First-principles data

- hexagonal zinc (Zn) [P6$_{3}$/mmc], (11$\bar{2}$0) facet, 15.7 Å slab, with a stepped cut in a cell of 4.52 × 9.84 Å, for the Zn atom 0.19 Å below the outermost atom: r2SCAN (remark: may depend on the slab's thickness) Bader charge 0.04 e, closest Zn–Zn separation 2.551 angstrom